Calculated properties

formula, space group, theory, energy of mixing from Ca2SnS4 and Ca2SnSe4 in the Pbam structure [meV/atom]
SnCa2Se2S2, "Pbam, No. 55", vdW-DF-cx, -24.05